r²SCAN+rVV10 predicts that the reaction O-H* + SiH2Me2 → O-SiHMe2* + H2 (first ligand exchange) on a-SiO2 surface with an areal OH density of 4.1 × 10¹⁴ cm⁻² (cell area 1.45 nm²) (remark: not checked against measurements; one patch of a glass that a learned potential made) has an E_ads before reaction (negative = bound) of -0.60 eV, an E(separated products) − E(separated reactants) of -1.27 eV, a reaction energy ΔE at the best site sampled, with reactants and products at infinite separation of -1.35 eV, a reaction energy from isolated reactants to adsorbed products (before desorption) of -1.31 eV and a gaseous product desorption energy of 0.04 eV.
rev-vdW-DF2//r²SCAN+rVV10 predicts that the etch step (*Si)3Si• + CF3I(g) → (*Si)3SiI + CF3(g) (the dangling bond taking I from CF3I) on H-terminated Si(111) (one H per surface Si atom) (cell area 1.15 nm²) (remark: not checked against measurements) has an E_ads of the reactant (negative if bound) of -0.34 eV, an E(separated products) − E(separated reactants) of -0.63 eV, a reaction energy from separated reactants to adsorbed products of -0.78 eV and a desorption energy of the gas-phase product of 0.15 eV.